DFT results

CF₃C(O)CC(CF₃)O on Rh(100)
functional: rev-vdW-DF2
remark: this method missed its lab check
formation energy (against H2O(g), CH4(g), HF(g) and H2(g)): 8.13 eV

interstitial H near the interface of Si3N4 on Si(111), 0.8 Å into the amorphous Si3N4 from interface 2, bonded to 1 N at charge +1, bonded to 1 Si at charge -1, Fermi level at the VBM of Si, against H2 molecules
functional: HISS
remark: one site in one model; the H stays a proton, with its electrons on the stack's own atoms; not checked against measurements
formation energy (charge 0): 0.34 eV

oxygen interstitial close to the amorphous Al₂O₃/amorphous In₃GaZn₂O₈ interface, 1.3 Å from interface 1 in a-Al₂O₃, bonded to 2 O for q = +2 and to 3 Al for q = -2, EF at the VBM of a-In₃GaZn₂O₈, relative to O₂ molecules
functional: HSE
remark: one site in one model; includes a wider rearrangement of the stack; not converged with the cell's size; its depth differs with its charge; not checked against measurements
formation energy (charge +2): 0.16 eV

interface-adjacent O interstitial in the Al₂O₃/Al₀.₂₅Ga₀.₇₅N(0001) heterostructure, 0.9 Å into the amorphous Al2O3 from interface 1, the Ga face, (0001), of Al0.25Ga0.75N against Al2O3, bonded to 3 Al at charge +1, bonded to 3 Al at charge -2, Fermi level at the VBM of Al0.25Ga0.75N, against O2 molecules
functional: HSE
remark: one site in one model; not checked against measurements
formation energy (charge -1): 2.79 eV
formation energy (charge -2): 4.25 eV

interstitial oxygen in amorphous indium gallium zinc oxide (In:Ga:Zn = 2:1:3), at a site where it rests at charge 0 as a peroxide ion, with O bonded to Zn at 2.01 Å, Ga at 2.13 Å, Zn at 2.39 Å, and O bonded to Zn at 1.98 Å, Zn at 2.09 Å, In at 2.50 Å, Fermi level at the conduction band minimum, against ½O2
functional: HISS
remark: a learned potential made the glass; not checked against measurements, and a related check on crystals missed; one site in one model
formation energy (charge 0): 0.48 eV

V_Ge near the interface of SiO₂ on a strain-relaxed Si₀.₂₅Ge₀.₇₅(001) substrate, 4.7 Å into the Si₀.₂₅Ge₀.₇₅ from interface 2, site bonded to 3 Ge + 1 Si, EF at the Si₀.₂₅Ge₀.₇₅ VBM, vs. Ge
functional: HSE
remark: one site in one model; includes a wider rearrangement of the stack; not converged with the cell's size; a broken-symmetry spin state; not checked against measurements
formation energy (charge -2): 4.03 eV

SiHI₂ adsorbed on silicon-terminated PtSi(011) (lattice axes b < a < c) with a precoverage of 17.7 Pt per nm², simulation cell of 1.58 nm² in the surface plane
functional: rev-vdW-DF2
remark: this method missed its lab check on clean surfaces; a pose with a barely broken bond is lower; an adsorbed state may be short-lived
formation energy (against HI(g), SiH4(g) and H2(g)): -3.47 eV
change in adsorption energy from the clean surface (positive if weaker): -0.83 eV

oxygen interstitial close to the amorphous HfO₂/amorphous InGa₃Zn₂O₈ interface, 0.3 Å into the amorphous InGa3Zn2O8 from interface 1, bonded to 1 O + 2 Zn at charge +1, bonded to 2 Hf + 2 Zn at charge -2, Fermi level at the VBM of amorphous InGa3Zn2O8, against O2 molecules
functional: r²SCAN
remark: one site in one model; not checked against measurements
formation energy (charge 0): 0.48 eV

interstitial oxygen in amorphous indium gallium oxide (In:Ga = 1:5), site whose q = 0 relaxed structure is a peroxide, Ga–O distances 2.00 and 2.09 Å to one O and 1.87 and 1.99 Å to its partner, n-type limit with EF at the CBM, ½O₂ reservoir
functional: HSE
remark: a learned potential made the glass; not checked against measurements, and a related check on crystals missed; one site in one model
formation energy (charge -2): -1.59 eV

atomic H adsorbed on Mo(110) precovered with 1.7 PhMe per nm², simulation cell of 1.75 nm² in the surface plane
functional: optB88-vdW//rev-vdW-DF2
remark: the same calculation in rev-vdW-DF2 missed its lab check on clean surfaces; the search may have missed a lower arrangement of the layer
formation energy (against H2(g)): -0.68 eV

SiCl adsorbed on Si-terminated tetragonal WSi2(112) precovered with 14.5 O per nm², 1.24 nm² cell
functional: optB88-vdW//rev-vdW-DF2
remark: the same calculation in rev-vdW-DF2 missed its lab check on clean surfaces; the surface itself rearranges; the layer rearranges into a higher form than its reference, and a lower one may exist; the layer has a lower arrangement that the search missed; may include a further rebuilding of the surface
formation energy (against SiH4(g), HCl(g) and H2(g)): -0.14 eV
change in adsorption energy from the clean surface (positive if weaker): 0.93 eV

CHCHC adsorbed on the (110) facet of Mo₅Si₃ with Si as the terminating layer
functional: optB88-vdW//rev-vdW-DF2
remark: the same calculation in rev-vdW-DF2 missed its lab check
formation energy (against CH4(g) and H2(g)): 3.65 eV

interface-adjacent H interstitial in the Al₂O₃/In₀.₅Ga₀.₅As(110) heterostructure, 0.1 Å into the In0.5Ga0.5As from interface 2, the lower (110) face of In0.5Ga0.5As against Al2O3, bonded to 1 As at charge +1, bonded to 1 Ga at charge -1, Fermi level at the VBM of In0.5Ga0.5As, against H2 molecules
functional: HSE
remark: one site in one model; its depth differs with its charge; not checked against measurements
formation energy (charge +1): -0.03 eV

an O vacancy near the interface of amorphous Al2O3 on ZnO(11-20), 5.3 Å into the amorphous Al2O3 from interface 1, at a site bonded to 3 Al, Fermi level at the VBM of ZnO, against O2 molecules
functional: HISS
remark: one site in one model; not checked against measurements
formation energy (charge 0): 6.60 eV

an O vacancy near the interface of amorphous Al2O3 on monolayer MoS2, 3.8 Å into the amorphous Al2O3 from interface 2, at a site bonded to 3 Al, Fermi level at the VBM of monolayer MoS2, against O2 molecules
functional: HSE06+D3(BJ)
remark: one site in one model; not checked against measurements
formation energy (charge 0): 6.64 eV

Cp adsorbed on Al-terminated NiAl(100)
functional: optB88-vdW//rev-vdW-DF2
remark: the same calculation in rev-vdW-DF2 missed its lab check
formation energy (against CH4(g) and H2(g)): 3.65 eV

S on O's site near the interface of amorphous HfO2 on monolayer WS2, 1.3 Å into the amorphous HfO2 from interface 1, at a site bonded to 3 Hf, Fermi level at the VBM of monolayer WS2, against orthorhombic S8 and O2 molecules
functional: r2SCAN+rVV10
remark: one site in one model; not checked against measurements
formation energy (charge +1): 2.76 eV
formation energy (charge 0): 2.79 eV

Pt(C₂H₅)F₅ on Pt(111)
functional: RPBE//rev-vdW-DF2
remark: the same calculation in rev-vdW-DF2 missed its lab check
formation energy (against Pt(s), CH4(g), HF(g) and H2(g)): 6.37 eV

MoO(OH)Br2 adsorbed on Mo/Si-terminated tetragonal MoSi2(110)
functional: RPBE//rev-vdW-DF2
remark: the same calculation in rev-vdW-DF2 missed its lab check
formation energy (against Mo(s), HBr(g), H2O(g) and H2(g)): -3.14 eV

a-InGaZnO₄:O_i, mean over sites, EF = E_CBM, vs. ½O₂
functional: HSE06 (relaxed in HSE06)
remark: a learned potential made the glass; not checked against measurements, and a related check on crystals missed
formation energy (charge -1): 0.30 eV

Ga_Si near the SiO₂/Al₀.₂₅Ga₀.₇₅N heterointerface on the polar faces, 5.8 Å into the amorphous SiO2 from interface 2, the N face, (000-1), of Al0.25Ga0.75N against SiO2, at a site bonded to 4 O, Fermi level at the VBM of Al0.25Ga0.75N, against α-Ga and Si
functional: HSE
remark: one site in one model; includes a wider rearrangement of the stack; a hybrid's energy for a metal is a doubtful reference; not checked against measurements
formation energy (charge +1): 4.70 eV

atomic H adsorbed on Al/Co-terminated CoAl(110) precovered with 6.6 CH3 per nm², 0.91 nm² cell
functional: rev-vdW-DF2
remark: this method missed its lab check on clean surfaces
formation energy (against H2(g)): -0.53 eV
change in adsorption energy from the clean surface (positive if weaker): 0.21 eV

interstitial O near the interface of amorphous SiO2 on amorphous InGaZnO4, 1.8 Å into the amorphous InGaZnO4 from interface 1, bonded to 1 In + 1 Si + 1 Zn at charge +2, bonded to 1 In + 1 Si + 1 Zn at charge -2, Fermi level at the VBM of amorphous InGaZnO4, against O2 molecules
functional: HISS
remark: one site in one model; the defect moves or rebonds away from this site; not converged with the cell's size; its depth differs with its charge; not checked against measurements
formation energy (charge +2): -2.65 eV

Zr(C2H4)CpCl2 adsorbed on Al-terminated D023-ZrAl3(110)
functional: RPBE//rev-vdW-DF2
remark: the same calculation in rev-vdW-DF2 missed its lab check
formation energy (against Zr(s), CH4(g), HCl(g) and H2(g)): 4.49 eV